Calculated properties

When one impact of a neutral 50 eV Ar atom on Si(100)-2×1 fully covered by Br-Si-Si-Br dimers (incident along the normal, aimed at a point 0.1 Å from the highest atom, which is Br, on a line that passes 0.10 Å from Br 2.1 Å above the top and 0.70 Å from Si at the top, slab at 0 K, depths below the host's highest atom, negative above it) is calculated with r2SCAN molecular dynamics (remark: one trajectory, not a mean), the potential energy change at 0.8 fs is -0.01 eV, the potential energy change at 5 fs is 0.03 eV, the potential energy change at 9.2 fs is 0.69 eV, the potential energy change at 13.5 fs is 5.64 eV, the potential energy change at 19.5 fs is 34.94 eV and the potential energy change at 33.1 fs is 6.73 eV.